compound; space group; theory; hole-band spin splitting [meV]; spin-splitting coefficient αVB [eV Å]; conduction-electron spin splitting [meV]; conduction band spin splitting parameter αc [eV Å]
Ba5SnS6; C2/m; r²SCAN + spin-orbit coupling; 0.00; 0.00; 0.00; 0.00